Formula & Space group & Method & Remark & Al$_{2}$CS–Al$_{2}$CTe mixing energy (P-4m2 endmembers as reference) [meV atom⁻¹] \\
\hline
Al$_{6}$C$_{3}$TeS$_{2}$ & C2 & PBEsol+D3(BJ) & doubtful: it includes the strain energy of another functional's geometry & 28.96 \\